{"compound": "selenium(IV) oxide", "space_group": "C2/c, no. 15", "method": "optB88-vdW", "remark": "doubtful: it relaxed to a cell whose proportions differ from the given one's by over 8%", "wavenumber of the lowest-lying optical phonon at the Brillouin zone centre (negative if imaginary) [cm⁻¹]": 102.2}
{"compound": "YCuAg", "space_group": "Cmcm, no. 63", "method": "DFT-PBEsol", "enthalpy of formation [eV/atom]": -0.25}
{"compound": "CdI2-type hafnium disulphide", "method": "QSGW", "theoretical minimum direct band gap [eV]": 3.161}
{"compound": "FeNiP", "space_group": "P-62m, no. 189", "method": "vdW-DF-C09", "density of electronic states g(E) within roughly 0.2 eV on either side of the Fermi level [states/eV per atom]": 0.708, "spin polarisation near the Fermi level [%]": -65.63, "largest single-site spin moment (m_max) [μ_B]": 1.444}